First-principles data

According to r²SCAN, the (011̄) face of V₄RhS₈ (P1̄, no. 2) (remark: on (01−1), next to S and V) has a r2SCAN activation energy for H₂ dissociation from the gas phase of 1.03 eV, a dissociation barrier of adsorbed H₂ (r2SCAN) of 1.16 eV, an E_TS for H₂ dissociation in r2SCAN of 1.03 eV and a r2SCAN dissociative adsorption energy of H₂ (adjacent fragments) of 0.86 eV.

According to r²SCAN+rVV10, InBa₃KAs₂Te₂ (P2/m, no. 10) has an E_f of -1.39 eV per atom.

According to r²SCAN, the (103) surface of HfSn2O6 (Pmmm) has an E_surf of 1.47 J/m².

At the r²SCAN+rVV10 level, the (010) face of Pd₂Ca₂Ge (Cmce, no. 64) shows a workfunction of 2.25 eV.

At the r²SCAN level, the (110) face of Be₂SiS₂Br₄ (Fdd2, no. 43) shows an E_surf of 0.18 J/m².

According to r²SCAN, CuNiY₅LaGe₄ (P2/c, no. 13) has a bulk modulus K of 73 GPa.

According to HSE06, Tl₂Ge₅S₆ (P2₁/c, no. 14) has an isolated monolayer bandgap (HSE06) of 1.65 eV.

At the r²SCAN+rVV10 level, D022 Pd₃Nb shows a net magnetic moment μ of 0.00 Bohr magnetons per atom.